Computed values

According to r²SCAN+rVV10, Ba3SrNb2O9 (P-3m1, no. 164) (remark: doubtful: the result may have an error that comes from the set-up or the analysis) has a CBM effective mass of 0.88 m0. At the LDA level, KBaP (F-43m, no. 216) shows a CBM effective mass of 0.26 m0. According to r2SCAN, Ti3Ni3PtAs4 (Cm, no. 8) has a CBM effective mass of 1.31 m0. At the AM05 level, Rb2TaNbO6 (Imm2, no. 44) shows a CBM effective mass of 0.55 m0. According to LDA, CaZn2O3 (Immm) (on the lattice of SrZn2O3) has a CBM effective mass of 0.25 m0. At the WC level, Ba3Ga2O6 (I4/mmm) shows a CBM effective mass of 0.31 m0. At the PBEsol level, Sr3Pb5O8 (I4mm, no. 107) shows a CBM effective mass of 1.21 m0. According to PBEsol, Ba2La2O5 (P4/mmm) (on the lattice of Ba2Y2O5) has a CBM effective mass of 0.65 m0. According to optB88-vdW, RbAuCl4 (P21/c) has a CBM effective mass of 0.92 m0. At the r²SCAN+D3(BJ) level, HfSn4S4Se6 (P3m1, no. 156) shows a CBM effective mass of 0.45 m0. At the PBEsol level, ordered Zn0.5Cd0.5Se2 (P21/c, no. 14) shows a CBM effective mass of 0.28 m0. According to TASK, PbMg2As2O8 (R-3, no. 148) has a CBM effective mass of 0.76 m0. According to mBJ, Cu2NbVO6 (R3) (-4.5% uniaxial strain along [0001], other dimensions held) has a CBM effective mass of 2.27 m0. At the r²SCAN+rVV10 level, InB2N3 (P63/m, no. 176) (under 3 GPa) shows a CBM effective mass of 0.28 m0. When unstrained HgSe (zinc blende, F-43m) is measured, the electron mass is 0.03 m_e. According to r²SCAN+D3(BJ), cinnabar-type mercury(II) selenide ([11-20]–[1-100] shear strain: +2.4%) has a CBM effective mass of 0.60 m0. According to r²SCAN+D3(BJ), SeO2Cl2 (Fdd2, no. 43) (under 8 GPa) has a CBM effective mass of 0.59 m0. At the HSE06 level, CsNa2SbSe4 (I-42m, no. 121) shows a CBM effective mass of 0.79 m0. At the LDA level, silver tetracyanoborate (P-43m, no. 215) (+1.6% strain along the [001] axis, no transverse cell relaxation) shows a CBM effective mass of 2.87 m0. According to TASK, Sc2VAsO8 (I-4, no. 82) (+2% uniaxial deformation along [001]) (remark: doubtful: the differences between the cells may be largely numerical noise or rounding) has a CBM effective mass of 3.58 m0. As measured, SiO2 (amorphous) has an electron mass of 0.5 m_e (film, tunnelling effective mass, thermally grown thin oxide, Fowler-Nordheim tunnelling). At the r2SCAN level, keatite (silicon(IV) oxide) (P43212, no. 96) (-3% uniaxial deformation along [110]) shows a CBM effective mass of 0.53 m0. According to r2SCAN, Cd4GeSiO8 (P2/m, no. 10) has a CBM effective mass of 0.20 m0. According to mBEEF, Bi2AlS4Cl (C2/m, no. 12) (under 1.5 GPa) has a CBM effective mass of 0.43 m0. At the r2SCAN level, Pb4CdSe2Te3 (R3m, no. 160) (same cell size and shape as Hg4CdSe2Te3) shows a CBM effective mass of 0.34 m0. At the LAK level, Al4ZrTi2O12 (R-3, no. 148) (+3% uniaxial deformation along [11-20]) shows a CBM effective mass of 2.76 m0.